DFT results

r²SCAN run on amorphous In2O3, In atom (bonded to 5 O; 3.81 Å from the defect) at an O vacancy (charge +2; the missing O was bonded to 4 In; nearest metals In at 2.4 Å, In at 2.4 Å, In at 2.4 Å, In at 2.5 Å and In at 3.1 Å) (remark: such values missed their lab check, which had only other elements; a learned potential made the glass) finished: quadrupole coupling constant C_Q of ¹¹⁵In = 198 MHz, quadrupole asymmetry parameter η = 0.28
rev-vdW-DF2 run on reaction Ru(cymene)(tmm)* → Ru(cyclo[C(CH(CH3)2)CHCHC(CH2)CHCH])(tmm)* + H* on Ru(0001) precovered with 3.8 NH per nm², 1.59 nm² cell, cymene: p-cymene, tmm: trimethylenemethane (remark: this method missed its lab check on clean surfaces' barriers) finished: activation energy from the adsorbed reactant = 0.26 eV, TS energy shift, covered minus clean surface, gas-referenced = 0.75 eV